## LaAu11Ga (C2/m, #12)
r²SCAN results
absorptive part of the interband relative permittivity at 0.5 eV: 108
absorptive part of the interband relative permittivity at 0.75 eV: 70
absorptive part of the interband relative permittivity at 1 eV: 47
absorptive part of the interband relative permittivity at 1.25 eV: 34
absorptive part of the interband relative permittivity at 1.5 eV: 22
absorptive part of the interband relative permittivity at 2 eV: 14

## CsAuI2Cl (I4/mmm, #139)
r2SCAN+rVV10 results
Au–Cl nearest-neighbor distance: 2.32 Å
Au–I nearest-neighbor distance: 2.68 Å
Cs–I nearest-neighbor distance: 4.01 Å

## Sc8CN3S4 (R-3m, #166)
r²SCAN results
incompressibility: 143 GPa

## CuTa2O6 (Imm2)
r2SCAN+U results
volume: 12 Å3/atom

## Sc7P3 (P63mc, #186)
r²SCAN results
log-log slope of magnetic moment versus volume: -0.57
bulk modulus (K): 83.1 GPa

## NiCu5Al6 (Cmmm, #65)
r²SCAN results
absorptive part of the interband relative permittivity at 3 eV: 13
absorptive part of the interband relative permittivity at 5 eV: 6.4

## Nb2VCo3 (P63/mmc, #194)
r²SCAN results
magnetization: 0.18 T
P(EF): -19 %

## TbFe4Al9Si6 (P42/nmc, #137)
r²SCAN results
total solar absorptance of an opaque surface: 46 %
visible light transmittance of a 10 nm film: 14 %
spectral extent of optical hyperbolicity: 0.00 eV
mean imaginary dielectric constant ε₂ due to interband transitions at wavelengths of 800 to 2500 nm: 25

## TlErMgBr6 (P-31c, #163)
r2SCAN+rVV10 results
Mg–Br nearest-neighbor distance: 2.68 Å
Er–Br nearest-neighbor distance: 2.76 Å
Tl–Br nearest-neighbor distance: 3.26 Å

## MgAlO(PO4) (P21/c, #14)
r²SCAN results
44 component of the elastic stiffness tensor in Voigt notation: 59.1 GPa
55 component of the elastic stiffness tensor in Voigt notation: 35.9 GPa
66 component of the elastic stiffness tensor in Voigt notation: 56.9 GPa
15 component of the elastic stiffness tensor in Voigt notation: -12.6 GPa
25 component of the elastic stiffness tensor in Voigt notation: 3.3 GPa
35 component of the elastic stiffness tensor in Voigt notation: -5.3 GPa

## Mg2TaNbN4 (P2/m, #10)
r²SCAN results
remark: metallic, and in good metals electrons carry most of the heat
Pugh's ratio B/G: 1.44
longitudinal wave velocity: 7.67 km s⁻¹
shear wave velocity: 4.61 km s⁻¹
average sound velocity: 5.09 km s⁻¹
Debye temperature: 695 K
minimum lattice thermal conductivity: 2.0 W/(m·K)

## SnS (Fddd)
HSE06 results
theoretical energy gap: 0.5 eV
observed: SnS (orthorhombic, Pnma): band gap = 1.09 eV (300 K, direct)

## thiospinel NiFe2S4
r²SCAN results
G: 57.1 GPa
Young's modulus: 146 GPa
Poisson ratio: 0.28
theoretical density: 4.75 g/cm³
bulk modulus (K): 108 GPa
universal anisotropy index (5G_V/GR + KV/KR − 6): 0.02

## Zr2CBi (P63/mmc, #194)
r²SCAN results
electron occupation of the 4d subshell per zirconium atom: 3.0
electron occupation of the 2p subshell per carbon atom: 3.3
centre of gravity of the occupied C 2p states with respect to the Fermi energy: -3.47 eV
electron occupation of the 6s subshell per bismuth atom: 1.7
centre of gravity of the occupied Bi 6s states with respect to the Fermi energy: -11.60 eV
electron occupation of the 6p subshell per bismuth atom: 3.5

## GdCrRuO6 (Cc, #9)
r2SCAN+U results
energy offset ΔE to the next same-spin valence band: 0.05 eV

## Hf3Zr3IrSb2 (P-62m, #189)
r²SCAN results
C_abs/V of a small sphere in water (400–700 nm): 15 μm²/μm³
C_abs/V of a small sphere in water (700–1350 nm): 4.5 μm²/μm³

## Tb2ZrS5 (Pnma)
r²SCAN results
EFG tensor eigenvalue Vzz for Zr: -4.44 ×10²¹ V/m²
asymmetry parameter η of the Zr EFG tensor: 0.97
absolute value of eQV_zz/h at the zirconium nucleus: 18.9 MHz
position of the highest-frequency peak in the zirconium NQR spectrum: 5.03 MHz

## Nb2MoCr (Imma, #74)
r²SCAN results
plasma energy ħω_p: 5.98 eV
√⟨v_F²⟩: 5.45 ×10⁵ m/s
ρ0 × λ: 8.23 ×10⁻¹⁶ Ω m²
ħω_p,min: 4.49 eV
ωp,max: 6.87 eV
ρλ product along the best axis: 6.41 ×10⁻¹⁶ Ω m²

## ScGeSbO6 (P42nm, #102)
r²SCAN results
conduction-band effective mass: 0.39 m_e

## KNb3O8 (Cmcm)
r²SCAN results
incompressibility: 68 GPa

## Zr6RuN4 (Cmcm, #63)
r²SCAN results
volume: 14 Å3/atom

## Sr2Pd4ZnAs3 (P-4m2, #115)
r²SCAN results
incompressibility: 94 GPa

## CaPtGeSi2 (I4mm)
r²SCAN results
volume: 18 Å3/atom

## V2FeCo9 (P4/mmm, #123)
r²SCAN results
ΔHf: 0.0 eV/atom